[GGA-PBEsol] orthorhombic KMg₂F₅ in Immm (remark: doubtful): hole mass (harmonic mean over directions) = 3.407 m_e